Simulation summary

Q: What does optB88-vdW//rev-vdW-DF2 give for the reaction CO* → C* + O* on Si-terminated tetragonal WSi2(112) precovered with 14.5 Si per nm² (1.24 nm² cell) (remark: the same calculation in rev-vdW-DF2 missed its lab check on clean surfaces' barriers; the surface itself rearranges; the layer rearranges into a lower form than its reference; an adsorbed state may be short-lived; the search may have missed a lower arrangement of the layer)?
A: The reverse activation barrier from the separately adsorbed products is 2.63 eV.